DFT results

Task: estimate the r²SCAN+rVV10 shifted to the HSE06 gap result for C18H14ClN3O3 (space group P-1, no. 2).
Answer: 589 nm refractive index for polarization 47° off the c-axis 1.64, refractive index for 589 nm light polarised at an angle of 53° to the a-axis 1.93 and refractive index at 589 nm in a direction 31° from the b axis 1.96

Q: What does r²SCAN+rVV10 shifted to the HSE06 gap give for S4SnTl2U (space group P2/m, no. 10)?
A: The 589 nm refractive index for polarization 6° off the c-axis is 3.10, the refractive index at 589 nm for light polarized almost perpendicular to the bc plane is 3.45 and the refractive index n_b at 589 nm is 3.65.

Task: estimate the r²SCAN+rVV10 shifted to the HSE06 gap result for AlBaSbSe4 (space group P21/m, no. 11).
Answer: 589 nm refractive index for polarization 4° off the c-axis 2.85, refractive index at 589 nm for light polarized almost perpendicular to the bc plane 2.89 and refractive index n_b at 589 nm 2.93

Q: What does r²SCAN shifted to the HSE06 gap give for Br2NaO4Sb3 (space group Amm2, no. 38)?
A: The refractive index n_a at 589 nm is 2.47, the refractive index n_b at 589 nm is 2.48 and the refractive index along the c axis at 589 nm is 2.31.

Task: estimate the r²SCAN+U shifted to the HSE06 gap result for Ba2CoO6Ta (space group I4/mmm, no. 139).
Answer: refractive index at 589 nm (E ⊥ c) 2.29 and refractive index along the c axis at 589 nm 2.61

Task: estimate the r²SCAN shifted to the HSE06 gap result for AlS4SrY (space group P21/m, no. 11).
Answer: refractive index n_b at 589 nm 2.31, 589 nm refractive index for polarization 52° off the c-axis 2.33 and refractive index for 589 nm light polarised at an angle of 35° to the a-axis 2.37

Task: estimate the r²SCAN+rVV10 shifted to the HSE06 gap result for AgFO3S (space group C2/m, no. 12).
Answer: n(589 nm) nearly ⊥ ab 1.61, refractive index for 589 nm light polarised at an angle of 3° to the a-axis 1.67 and refractive index n_b at 589 nm 1.67

In experiments on MgO3Si (clinoenstatite), the refractive index is 1.66 (at 589 nm, single value).
Task: estimate the r²SCAN shifted to the HSE06 gap result for high-temperature clinoenstatite (MgO3Si).
Answer: 589 nm refractive index for polarization 25° off the c-axis 1.61, refractive index n_b at 589 nm 1.62 and refractive index for 589 nm light polarised at an angle of 48° to the a-axis 1.63

Q: What does r²SCAN shifted to the HSE06 gap+SOC give for Ge2O6Po (space group P-31m, no. 162)?
A: The refractive index at 589 nm (E ⊥ c) is 2.44 and the refractive index along the c axis at 589 nm is 2.50.

Q: What does r²SCAN+rVV10 shifted to the HSE06 gap give for C8H18Cl2N6O4Pt (space group P-1, no. 2)?
A: The refractive index at 589 nm in a direction 39° from the b axis is 1.66, the refractive index for 589 nm light polarised at an angle of 54° to the a-axis is 1.78 and the refractive index at 589 nm in a direction 56° from the b axis is 1.84.

Q: What does r²SCAN+U+rVV10 shifted to the HSE06 gap give for Br2ClKMn (space group P4/mmm, no. 123)?
A: The refractive index at 589 nm (E ⊥ c) is 1.87 and the refractive index along the c axis at 589 nm is 1.83.

Q: What does r²SCAN shifted to the HSE06 gap give for Ca2O7Ta2 (space group Cmc21, no. 36)?
A: The refractive index n_a at 589 nm is 2.03, the refractive index n_b at 589 nm is 2.03 and the refractive index along the c axis at 589 nm is 2.06.

Q: What does r²SCAN+rVV10 shifted to the HSE06 gap give for CsCuNa2S2 (space group I4/mmm, no. 139)?
A: The refractive index at 589 nm (E ⊥ c) is 1.91 and the refractive index along the c axis at 589 nm is 2.06.

Q: What does r²SCAN shifted to the HSE06 gap+SOC give for Br3TlZn (space group P1, no. 1)?
A: The refractive index at 589 nm in a direction 40° from the b axis is 2.05, the 589 nm refractive index for polarization 30° off the c-axis is 2.11 and the refractive index for 589 nm light polarised at an angle of 38° to the a-axis is 2.14.

Q: What does r²SCAN shifted to the HSE06 gap give for F12Fr2Ga3Li (space group R-3m, no. 166)?
A: The refractive index at 589 nm (E ⊥ c) is 1.50 and the refractive index along the c axis at 589 nm is 1.51.

Task: estimate the r²SCAN shifted to the HSE06 gap result for Ca5N5Nb (space group Cm, no. 8).
Answer: refractive index n_b at 589 nm 2.49, refractive index at 589 nm normal to the bc plane 2.52 and refractive index along the c axis at 589 nm 3.02

Q: What does r²SCAN shifted to the HSE06 gap give for BKS3 (space group P21/c, no. 14)?
A: The refractive index for 589 nm light polarised at an angle of 3° to the a-axis is 1.96, the refractive index n_b at 589 nm is 2.01 and the n(589 nm) nearly ⊥ ab is 2.27.

Task: estimate the r²SCAN shifted to the HSE06 gap result for Al2GeS4 (space group C2/m).
Answer: 589 nm refractive index for polarization 11° off the c-axis 3.06, refractive index n_b at 589 nm 3.48 and refractive index for 589 nm light polarised at an angle of 12° to the a-axis 3.85

Q: What does r²SCAN shifted to the HSE06 gap give for BiO3Y (space group R3c, no. 161)?
A: The refractive index at 589 nm (E ⊥ c) is 2.26 and the refractive index along the c axis at 589 nm is 2.23.

Task: estimate the r²SCAN+rVV10 shifted to the HSE06 gap result for Br3ClH2Y2 (space group P3m1, no. 156).
Answer: refractive index at 589 nm (E ⊥ c) 2.14 and refractive index along the c axis at 589 nm 2.04

Task: estimate the r²SCAN+rVV10 shifted to the HSE06 gap result for Br4HIr (space group C2/c, no. 15).
Answer: refractive index n_b at 589 nm 2.11, refractive index for 589 nm light polarised at an angle of 28° to the a-axis 2.19 and 589 nm refractive index for polarization 33° off the c-axis 2.32

Task: estimate the r²SCAN shifted to the HSE06 gap result for V5Se4S4 (space group C2/m).
Answer: 589 nm refractive index for polarization 27° off the c-axis 2.49, refractive index for 589 nm light polarised at an angle of 16° to the a-axis 3.25 and refractive index n_b at 589 nm 3.83

Q: What does r²SCAN+U shifted to the HSE06 gap give for PbMgNiF6 (space group P-31c)?
A: The refractive index at 589 nm (E ⊥ c) is 1.59 and the refractive index along the c axis at 589 nm is 1.60.

Q: What does r²SCAN shifted to the HSE06 gap give for F8Hg2RbSc (space group P-1, no. 2)?
A: The refractive index for 589 nm light polarised at an angle of 28° to the a-axis is 1.54, the refractive index at 589 nm in a direction 36° from the b axis is 1.58 and the 589 nm refractive index for polarization 37° off the c-axis is 1.63.

Q: What does r²SCAN+rVV10 shifted to the HSE06 gap give for Br3H3SSn (space group Pmc21, no. 26)?
A: The refractive index n_a at 589 nm is 2.81, the refractive index n_b at 589 nm is 2.52 and the refractive index along the c axis at 589 nm is 2.54.

Task: estimate the r²SCAN+rVV10 shifted to the HSE06 gap result for Ca2Cs3PaTe6 (space group C2/m, no. 12).
Answer: n(589 nm, E ⊥ ab) 2.51, refractive index n_a at 589 nm 2.64 and refractive index n_b at 589 nm 2.64

Task: estimate the r²SCAN shifted to the HSE06 gap+SOC result for H2PoSr2 (space group I4/mmm, no. 139).
Answer: refractive index at 589 nm (E ⊥ c) 2.70 and refractive index along the c axis at 589 nm 2.96

Task: estimate the r²SCAN+rVV10 shifted to the HSE06 gap result for NaLa2PaS6 (space group R3).
Answer: refractive index at 589 nm (E ⊥ c) 2.47 and refractive index along the c axis at 589 nm 2.44

Q: What does r²SCAN shifted to the HSE06 gap give for Rb3CoRh2S6 (space group C2/m)?
A: The n(589 nm, E ⊥ ab) is 2.66, the refractive index n_b at 589 nm is 3.45 and the refractive index n_a at 589 nm is 3.45.

Task: estimate the r²SCAN shifted to the HSE06 gap+SOC result for FrMg4Bi2Sb (space group P4/mmm).
Answer: refractive index at 589 nm (E ⊥ c) 3.94 and refractive index along the c axis at 589 nm 3.91

Q: What does r²SCAN+rVV10 shifted to the HSE06 gap give for C7H5N3O2 (space group P-1)?
A: The refractive index for 589 nm light polarised at an angle of 32° to the a-axis is 1.50, the refractive index at 589 nm in a direction 36° from the b axis is 1.93 and the 589 nm refractive index for polarization 17° off the c-axis is 2.31.

When AlSb (zincblende, F-43m) is measured, the refractive index is 3.4 (at 785 nm) and the refractive index is 3.4 (300 K).
Q: What does r²SCAN+rVV10 shifted to the HSE06 gap give for AlSb (space group P42/mnm, no. 136)?
A: The refractive index at 589 nm (E ⊥ c) is 3.67 and the refractive index along the c axis at 589 nm is 3.43.